Computed values

When a (001)-oriented AlSr2O4 surface (I4/mmm, tetragonal) (d_slab = 18.7 Å) is calculated with GGA-PBEsol, the electron work function is 4.24 eV.
When a substitutional Si impurity at the P site in Al2PAs (C2/m, monoclinic) (sublattice concentration 1/12) is calculated with r²SCAN, the lattice parameter a is 13.21 Å, the length of lattice vector b is 3.689 Å, the c is 6.397 Å, the average nearest-neighbor distance at the 6-coordinate dopant site is 2.574 Å and the relative change in volume per atom is 0.504 %.
We ran HISS on a neutral W-on-As antisite (next to 1 Mo and 3 W) in TaW2MoAs6 (Cm) (30-atom cell) and found that its D(E) averaged from about 0.4 eV below to about 0.4 eV above EF is 0.268 states/eV per atom.
We ran WC on a (100)-oriented CrNa2O4 surface (I-42m, tetragonal) (d_slab = 8.3 Å) and found that its CBM depth below vacuum is 3.82 eV.
We ran HSE on Ga2BAs2Sb (Imm2) and found that its K0 is 81 GPa.
When CrCsTe2 (R-3m, rhombohedral) is calculated with HSEsol, the effective mass of electrons is 0.27 m0.
We ran GGA-PBEsol on a (100)-oriented Nb2Hf2CN2 surface (Imm2, orthorhombic) (d_slab = 4.4 Å) and found that its surface formation energy is 1.89 J m⁻².
When a neutral Cd vacancy (site 2 of 3) in Pb3Cd3S5Se (P1) (24-atom cell, from the pure elements) is calculated with r²SCAN, the ΔEf is 2.54 eV.
We ran HSE03 on a substitutional S impurity at the Se site (site 2 of 4) in VMo3Se8 (Pmm2, orthorhombic) (6.25% S-doped) and found that its D(E) averaged from about 0.4 eV below to about 0.4 eV above EF is 0.269 states/eV per atom.
We ran LDA on a neutral Ti vacancy (site 1 of 6) in Ti6Cr2C3N5 (P1) (32-atom cell, from the pure elements) (remark: doubtful: it includes the strain energy of another functional's geometry) and found that its ΔEf is 6.60 eV.
When a (11-20)-oriented Eu2H3Br surface (P-3m1, trigonal) (d_slab = 4.0 Å) is calculated with HSE, the max. atomic spin moment ms is 6.726 μ_B.
We ran r2SCAN+rVV10 on Ti4N3 (I4/mmm) and found that its formation energy per atom is -1.80 eV per atom.
When Zr2N2Te (P-3m1, trigonal) is calculated with HISS, the theoretical electronic band gap is 0.00 eV.
We ran r²SCAN on Mg2Zn3Al (R-3m) and found that its lattice parameter a is 5.205 Å and its c is 12.75 Å.
When Hf2LaKO6 (C2/m, monoclinic) is calculated with r²SCAN, the K0 is 92 GPa.
We ran TASK on a (11-20)-oriented Al3InBAs5 surface (R3m, rhombohedral) (d_slab = 3.9 Å) and found that its IP is 5.55 eV.
When the (010) surface of K2PbSn2Se4 (C2/m) (8.3 Å film) is calculated with MS1 (remark: doubtful: it includes the strain energy of another functional's geometry), the surface formation energy is 0.19 J m⁻².
When Mg3TiCo4 (P4/mmm) is calculated with SCAN, the theoretical electronic band gap is 0.00 eV.
We ran r²SCAN on Mg15Rh3Cu2Hg (C2/m) and found that its K0 is 60 GPa.
We ran GGA-PBEsol on Sc6SiSe3S2 (C2/m) and found that its D(E) averaged from about 0.4 eV below to about 0.4 eV above EF is 0.439 states/eV per atom.
We ran r²SCAN on the (100) surface of RbKSb2S4 (C2) (15.2 Å film) and found that its CBM depth below vacuum is 2.65 eV.
We ran r²SCAN on a neutral Ca-site vacancy in Al3Pt4MgCa2 (P-4m2, tetragonal) (40-atom cell, μi = μi(pure element)) and found that its ΔEf is 3.17 eV.
When a (100)-oriented AlAgS2 surface (Pna2_1, orthorhombic) (d_slab = 6.6 Å) is calculated with PET-OMat-S (machine-learned potential), the surface formation energy is 0.21 J m⁻².
We ran TASK on GaLuO3 (R-3c, rhombohedral) and found that its effective mass of electrons is 0.46 m0.